Simulation summary

crystal & symmetry & system & theory & remark & result \\
\hline
CH3CH2I on Rh(111) at an initial Cp coverage of 1.9 nm⁻² & - & in-plane cell area 1.57 nm² & rev-vdW-DF2 & - & sum of net atomic Bader charges over the adsorbate 0.14 e; adsorbate-induced work function change -0.30 eV; largest harmonic frequency of the adsorbed species 3037 1/cm \\
gaseous SnMe3(CF3) & - & name: trimethyl(trifluoromethyl)tin & G0W0@ωB97X-D3(BJ)//ωB97X-D3(BJ) & not checked against measurements & ionisation energy of occupied level 8, counted from the highest, degenerate levels grouped 15.1 eV; ionisation energy of occupied level 9, counted from the highest, degenerate levels grouped 15.3 eV; ionisation energy of occupied level 10, counted from the highest, degenerate levels grouped 16.2 eV; ionisation energy of occupied level 11, counted from the highest, degenerate levels grouped 18.8 eV; ionisation energy of occupied level 12, counted from the highest, degenerate levels grouped 19.3 eV; ionisation energy of occupied level 13, counted from the highest, degenerate levels grouped 22.3 eV \\
amorphous gallium-zinc oxide (2:1 Ga:Zn) & - & O atom (bonded to 2 Ga and 1 Zn at 1.81 to 1.91 Å), non-defective cell, melt-quench realization 7 & LAK on r2SCAN geometries & such values missed their lab check; a learned potential made the glass & ¹⁷O QCC (C_Q) 4.95 MHz \\
zircon-type HfSiO4 & - & Cu-for-Hf substitution (Cu_Hf), charge -2, spin 1/2, about C2v symmetry, nucleus: Cu with 4 O at 2.06 to 2.11 Å, part of the defect and with the most spin & PBEsol on HSE06 geometries & - & N↑ − N↓ in the atom's Voronoi cell 0.696 electrons \\
rutile GeO2 & P42/mnm & Zn on Ge's site, charge 0, spin 1, about Cs symmetry, nucleus: O with 2 Ge at 1.87 to 1.91 Å and 1 Zn at 1.97 Å, 3.07 Å from the atom with the most spin & r2SCAN on HSE06 geometries & in a test radical the isotropic part was over 25% off the all-electron value & isotropic hyperfine parameter a for ¹⁷O -23.7 MHz; ¹⁷O anisotropic HFCC A_aniso (A∥ = A_iso + 2A_aniso) -15.7 MHz \\
otherwise H-covered Si(110) & - & reaction SiH3Cl(g) → SiH3* + Cl* (dissociative adsorption) at two top atoms that face each other across a trough (bare Si and bare Si), 1.25 nm² cell & transition-state theory on rev-vdW-DF2//r2SCAN+rVV10 & r2SCAN+rVV10 missed its lab check on barriers & common logarithm of the barrier-crossing frequency per free site, in s⁻¹, from the gas at 1 Torr and 400 °C 2.4; common logarithm of the barrier-crossing frequency per free site, in s⁻¹, from the gas at 1 Torr and 600 °C 2.6; common logarithm of the barrier-crossing frequency per free site, in s⁻¹, from the gas at 1 Torr and 800 °C 2.7; common logarithm of the barrier-crossing frequency per free site, in s⁻¹, from the gas at 1 Torr and 1000 °C 2.8; log10 of the surface reaction rate constant in s⁻¹, starting from the adsorbed state, at 400 °C 10.6; log10 of the surface reaction rate constant in s⁻¹, starting from the adsorbed state, at 600 °C 10.9 \\
CuAl2 & I4/mcm & Mn-O pair (Mn on Cu's site and interstitial O), θ phase structure, 96-site supercell, 3.12 Å apart, sharing 2 host neighbours, O beside 4 Al & r2SCAN & the functionals find different magnetic states & Mn site moment, m(Mn) 2.81 Bohr magnetons; O site moment, m(O) 0.00 Bohr magnetons \\
one Ta adatom at the A step of Au(111), the step with a square microfacet & - & - & PBEsol & the same calculation in r2SCAN+rVV10 missed its lab check on barriers; the adatom is metastable, as it's lower once it enters or rearranges the surface; it may sink or react before it hops & hopping activation energy on the upper side of the step, on the terrace 0.075 eV; ledge diffusion barrier, hopping at the foot of the step 0.732 eV \\
the aqueous oxidation of the Si-Ge bond of SiH2(OH)-GeH3 (a cluster model of SiGe) by H2O2 with F⁻ & - & 3 further explicit waters, etchant at 1 mol/L, its parts already together, multistep oxidation & ωB97M-V/SMD//B3LYP-D4 & this method missed its lab check; ωB97M-V's barriers for Ge and SiGe are far above those from measured etch rates & overall free-energy barrier ΔG‡ (25 °C, largest climb from the reactants or any earlier minimum) 68.2 kJ/mol; common logarithm of the transition-state theory (TST) rate per bond per second with 1 molar pre-associated etchant at 25 °C 0.9 \\
Al3O3N with an amorphous structure & - & one Kr atom, at rest in the deepest energy well of a single cell, centered 2.48 Å from the closest atom of the undisturbed matrix, with a closest contact of 2.75 Å between Kr and O & r2SCAN+rVV10 & a learned potential made the glass & harmonic vibrational frequency of the guest's highest mode with the glass atoms frozen 190 1/cm; ω_harm of the guest (2nd highest mode, fixed host) 140 1/cm; harmonic wavenumber ν̃ of the 3rd highest guest mode in a rigid glass matrix 80 1/cm \\
SiC & F-43m, #216 & under equibiaxial tensile strain in the (111) plane, relaxed along the normal & r2SCAN & on a k-mesh that may miss the band edges & calculated energy gap Eg at biaxial strain ε = 0% 1.72 eV; calculated energy gap Eg at biaxial strain ε = 0.8% 1.67 eV; calculated energy gap Eg at biaxial strain ε = 2% 1.60 eV; calculated energy gap Eg at biaxial strain ε = 4% 1.49 eV; calculated energy gap Eg at biaxial strain ε = 6% 1.41 eV; calculated energy gap Eg at biaxial strain ε = 8% 1.34 eV \\
α-cristobalite SiO2(101) with 4.9 single silanols per nm² & - & reaction O-SbI2* + H2O → O-SbI(OH)* + HI (co-reactant's ligand exchange; following O-H* + SbI3 → O-SbI2* + HI; the grafted Sb is bonded to one O of the surface), 1.63 nm² cell & rev-vdW-DF2//r2SCAN+rVV10 & r2SCAN+rVV10 missed its lab check on barriers; a lower path may exist & forward reaction barrier from the adsorbed state 1.07 eV; ETS relative to separated reactants 0.39 eV; backward barrier from the adsorbed products 0.06 eV; overall activation energy, largest rise from any state to a later one, with desorption included 1.29 eV \\
the reaction SiH4* → SiH3* + H* on Si-terminated NbSi2(10-12) precovered with 5.2 I per nm² & - & 1.53 nm² cell & harmonic transition-state theory on optB88-vdW//rev-vdW-DF2 & the same calculation in rev-vdW-DF2 missed its lab check on clean surfaces' barriers; the surface itself rearranges; the layer rearranges into a higher form than its reference, and a lower one may exist & log₁₀ of the reaction probability per gas-surface collision at 300 °C, without blocking by the layer -2.8 \\
product-complex minimum on the gas-phase potential energy surface for the protolysis MoH(O)2Br + H2 → MoH2(O)2 + HBr & - & total electron spin 0 & r2SCAN-D4//ωB97X-D3(BJ) & not checked against measurements & enthalpy change from the free reactants at 298 K 117.6 kJ/mol \\
amorphous GeSe & - & reaction Ge-Ge + H2S → Ge-SH + H-Ge of one molecule with one Ge-Ge bond, lowest found in a search over such bonds & PBE0-D3(BJ) on r2SCAN+rVV10 geometries & barely checked against measurements; a learned potential made the glass; probably about 0.2 eV too low, to judge by coupled cluster on molecules; includes a lasting rearrangement of the glass & TS energy (relative to the isolated molecule and bare glass) 0.76 eV \\
clean Ir(111) & - & N atom (in C6H18N3Ti; bonded to 2 C and Ti) of the adsorbed product of the step Ti(NMe2)4 → Ti(NMe2)3* + NMe2*, coverage = 0.98/nm2 & RPBE ΔSCF on r2SCAN+rVV10 geometries & not checked against measurements; the product may have lower forms; the hole is probably overscreened in this small cell & N 1s BE shift vs. N bonded to 2 C and Ti in Ti(NMe2)4(g) (adsorbate-free surface WF added) 0.37 eV \\